Computed values

Task: estimate the DFT-r2SCAN result for AlZnPSe (01-18) (No. 160).
Answer: surface energy 0.73 J/m2

Task: estimate the DFT-r2SCAN result for InMg4 (110) (No. 87).
Answer: surface energy 0.76 J/m2

Task: estimate the DFT-r2SCAN result for Zr2C (310) (No. 136).
Answer: surface energy 2.01 J/m2

Task: estimate the r2SCAN+rVV10 result for Bi2HgAgBa3K (100) (No. 25).
Answer: surface energy 0.53 J/m2

Task: estimate the DFT-r2SCAN result for Sc15Sb17S48 (001) (No. 1) (remark: may be polar).
Answer: surface energy 0.40 J/m2

Task: estimate the r2SCAN+D4 result for ScSbTe2I2 (201) (No. 12).
Answer: surface energy 0.13 J/m2

Task: estimate the DFT-r2SCAN result for Ru4Hf3Er (110) (No. 229).
Answer: surface energy 2.40 J/m2

Task: estimate the r2SCAN+rVV10 result for GaBeAsTe (10-10) (No. 156) (remark: may be polar).
Answer: surface energy 0.79 J/m2

Q: What does DFT-r2SCAN give for Zn4Pd3 (017) (No. 71)?
A: The surface energy is 1.29 J/m2.

Task: estimate the DFT-r2SCAN result for Ta3Ge (131) (No. 63).
Answer: surface energy 2.40 J/m2

Task: estimate the DFT-r2SCAN result for SnSi2O6 (11-1) (No. 15).
Answer: surface energy 1.13 J/m2

Q: What does r2SCAN+D4 give for Au4PtH (0001) (No. 166)?
A: The surface energy is 0.29 J/m2.